First-principles data

PBEsol ΔSCF on r2SCAN+rVV10 geometries gives a C atom (in C2H4O; bonded to 3 H and C) of reacted MeCHO (inserted into a surface Si-O bond) on SiO2 (amorphous, 4.1 surface OH per nm²) (coverage 0.69 per nm²) (remark: its lab check passed, but had no case like this; one small patch, and a learned potential made the glass; the surface is metastable, as it has a lower form; other products may be lower) a binding energy E_b of the carbon 1s level with respect to the vacuum level of the surface without adsorbates (calibrated to one measured line) of 290.43 eV.